{"formula": "CrCdO6I", "sg": "No. 149", "case": "(11-20)-oriented surface, t_film = 10.2 Å", "xc": "HSE06 hybrid DFT", "remark": "not the ground state", "surface energy [J/m²]": 0.94}
{"formula": "TaIr", "sg": "No. 141", "case": "(100)-oriented surface, t_film = 9.7 Å", "xc": "r2SCAN+rVV10", "surface energy [J/m²]": 3.56}
{"formula": "In3AlSb4", "sg": "P3m1", "case": "(11-20) surface, 11.3 Å film", "xc": "r2SCAN+rVV10", "surface energy [J/m²]": 0.50}
{"formula": "VPtB", "sg": "No. 63", "case": "(001)-oriented surface, t_film = 5.8 Å", "xc": "GGA-PBEsol", "surface energy [J/m²]": 3.06}
{"formula": "LaVO4 (lanthanum vanadate)", "sg": "No. 125", "case": "(100)-oriented surface, t_film = 8.6 Å", "xc": "DFT-LDA", "remark": "doubtful: it includes the strain energy of another functional's geometry", "surface energy [J/m²]": 0.71}
{"formula": "Ta2VW3", "sg": "No. 123", "case": "(110)-oriented surface, t_film = 4.5 Å", "xc": "HSE12s", "remark": "doubtful: it includes the strain energy of another functional's geometry", "surface energy [J/m²]": 3.30}
{"formula": "Zr6ZnSb2", "sg": "No. 189", "case": "(10-10)-oriented surface, t_film = 19.8 Å", "xc": "HSE06 hybrid DFT", "remark": "doubtful: it includes the strain energy of another functional's geometry", "surface energy [J/m²]": 1.77}
{"formula": "InGaSb2", "sg": "No. 26", "case": "(110)-oriented surface, t_film = 11.6 Å", "xc": "MS0", "remark": "doubtful: it includes the strain energy of another functional's geometry", "surface energy [J/m²]": 0.45}
{"formula": "AgSbS2", "sg": "Pnma", "case": "(100) surface, 12.3 Å film", "xc": "PET-OMat-S (machine-learned potential)", "surface energy [J/m²]": 0.29}
{"formula": "Rb2AgRhCl6", "sg": "No. 225", "case": "(110)-oriented surface, t_film = 7.0 Å", "xc": "r2SCAN meta-GGA", "surface energy [J/m²]": 0.30}
{"formula": "Ti3Ga", "sg": "No. 59", "case": "(001)-oriented surface, t_film = 10.2 Å", "xc": "r2SCAN meta-GGA", "surface energy [J/m²]": 1.93}
{"formula": "AgGaS2 (silver thiogallate)", "sg": "No. 33", "case": "(010)-oriented surface, t_film = 11.9 Å", "xc": "DFT-LDA", "remark": "doubtful: it includes the strain energy of another functional's geometry", "surface energy [J/m²]": 0.50}